crystal	theory	remark	d_min(adatom–F) at the saddle point of the lowest-energy hopping path [Å]	saddle-point height over the outermost atom of the clean surface, lowest-energy hopping path [Å]	size of the adatom's Hirshfeld spin moment at the activated state of the easiest hop [Bohr magnetons]
single Na atom adsorbed on Si(111) with a monolayer of F (one atop each top-layer Si atom)	r²SCAN+rVV10	may depend on the cell and k-mesh; an idealized termination	2.16	1.07	0.00